transition-state theory on optB88-vdW//r²SCAN+rVV10 predicts that 1,2-ethanedithiol adsorbed on amorphous Si3N4 with 4.3 NH2 and 4.3 NH per nm² (1.16 nm² cell, gas at 10 Pa) (remark: not checked against measurements; one patch of a glass that a learned potential made; the slab has a lower form) has a log10 of the equilibrium fractional coverage by the intact molecule at 250 °C, ignoring reactions of -4.6.

transition-state theory on r²SCAN+rVV10 gives (1,3-cyclohexadiene)(p-cymene)ruthenium adsorbed on amorphous SiO2 with 4.1 OH/nm² (surface cell area 1.45 nm², p = 10 Pa) (remark: not checked against measurements; one patch of a glass that a learned potential made; the slab has a lower form) a log10 of the equilibrium fractional coverage by the intact molecule at 250 °C, ignoring reactions of -3.9.